Calculated properties

Compound; Space group; System; Method; Remark; Electron band mass [m₀]
In2GeSiO7; Cm; under biaxial strain of -1.5% in the (001) plane; SCAN; -; 0.32
Ge2SeTe; -; free-standing 2D crystal, isotropic in-plane strain of +1%; r2SCAN+rVV10; -; 0.14
CaH4ZnO4; -; free-standing 2D crystal, isotropic in-plane strain of +1%; DFT (PBE); -; 0.61
MgGeN2; P3m1; -; DFT-LDA; -; 0.15
SnSi2O6; C2; at 9 GPa; r2SCAN meta-GGA; -; 0.51
Hf3Si3N8; R-3m; -; DFT (PBE); -; 0.50
HfZrPb2O6; P4mm; -; DFT (PBE); -; 0.33
Ga3InP4; Cm; under biaxial strain of +2.4% in the (100) plane; DFT (PBEsol); -; 0.11
MoW3Se6Te2; P3m1; under biaxial strain of +1.5% in the (0001) plane; DFT-LDA; -; 0.57
AlGaAs2; Cm; under biaxial strain of +2% in the (001) plane; PBEsol+D3(BJ); -; 0.07
MoW3S6Se2; Cm; -; r2SCAN meta-GGA; doubtful; 0.52
MoWTe4; P-6m2; -; GLLB-SC; -; 0.47